r2SCAN meta-GGA gives a Si vacancy near the SiO2-covered polar faces of 4H-SiC (5.8 Å into 4H-SiC from interface 1 (Si face, (0001), 4H-SiC/SiO2), site bonded to 4 C) (remark: one site in one model; the same calculation in HSE06 missed its lab check) an effective electron correlation energy, U_eff, of the defect in charge state -2 of 0.50 eV and an effective electron correlation energy, U_eff, of the defect in charge state -3 of 0.70 eV.
HISS gives a-InGaZnO4:O_i (at a site where it rests at charge 0 as a peroxide ion, with O bonded to Ga at 1.95 Å, In at 2.29 Å, and O bonded to Ga at 1.90 Å, Zn at 1.97 Å) (remark: a learned potential made the glass; not checked against measurements, and a related check on crystals missed; a single hole may be bound too weakly; one site in one model) an effective correlation energy U of -1.29 eV.